According to PBE, germanium substituting for silicon (site 1 of 2) in HfZrSi2O8 (space group I-4) (1 in 4) has a substitution energy E_sub of 3.23 eV.
At the SevenNet-l3i5 (machine-learned potential) level, a (001)-oriented surface of HfZrO4 (hafnium zirconium oxide) (space group P21/m) (7.1 Å film) (remark: doubtful: the cells may differ in a second way, such as a distortion that only some of them made, so their differences needn't come from the stated change) shows an E_surf of 0.95 J m-2.